Simulation summary

Formula  Symmetry  Method  Remark  Result
Os in contact with InGaAs2(001)  -  r2SCAN with HSE06 band edges  this method failed a lab check: a barrier's change between two contacts on one III–V crystal; this method failed a lab check: a barrier's change between two nitrides or other such compounds on Si or Ge  n-type SBH 0.106 eV; p-type SBH 0.413 eV
Si0.6Zr0.4O1.22N0.52/4H-SiC heterojunction  -  r²SCAN  a learned potential made the glass  mass density of the insulator 3.61 g cm⁻³; electronic dielectric constant of the gate insulator 3.62
Fm-3m Al(100) on P4/nmm WO3(001)  -  r2SCAN+rVV10 with HSE06 band edges  this method failed a lab check: a barrier's change between two metals on one substrate  n-type SBH -0.856 eV; p-type SBH 2.52 eV
SiGe(110) [F-43m] with a Mg2GeO4(110) [Fd-3m] overlayer  -  r2SCAN+rVV10  -  work of separation 2.38 J m-2; smallest cross-interface atomic separation 1.67 Å; interface dipole potential step ΔV -0.846 eV
BiCa  C2/m  r²SCAN  -  ρ 6.43 g cm⁻³; cohesive energy 3.05 eV per atom; DOS at the Fermi level 0.195 per eV per atom
Ba2PbO4(001) [I4/mmm] with an Ir(100) [Fm-3m] overlayer  -  r2SCAN+rVV10  this method failed a lab check: work of separation  work of separation 1.72 J m-2
WSSe on MoSe2  -  r2SCAN+rVV10 with HSE06 band edges  this method failed a lab check: barrier for holes  valence band offset (MoSe2 relative to WSSe) -0.383 eV
MgF2(110) [P4_2/mnm] with a NaAlF4(010) [Cmcm] overlayer  -  r2SCAN+rVV10  -  work of separation 0.260 J m-2; smallest cross-interface atomic separation 2.26 Å; interface dipole potential step ΔV -0.406 eV
DyRu2Si2  I4/mmm  r²SCAN  -  ρ 8.49 g cm⁻³; decomposition energy (negative if stable) -171 meV per atom; DOS at the Fermi level 0.42 per eV per atom
Fm-3m SrO(100) on P21/m PbTi3O7(100)  -  r2SCAN+rVV10  -  work of separation 1.36 J m-2; smallest cross-interface atomic separation 1.82 Å; interface dipole potential step ΔV -0.973 eV
Fm-3m LiF(100) on Pnma SrHfO3(001), fit 2  -  r2SCAN+rVV10 with HSE06 band edges  -  valence band offset (LiF relative to SrHfO3) -3.57 eV; conduction band offset (LiF relative to SrHfO3) 2.54 eV
C(100) [Fd-3m] with a HfSiO4(101) [I4_1/amd] overlayer  -  r2SCAN+rVV10  -  smallest cross-interface atomic separation 1.43 Å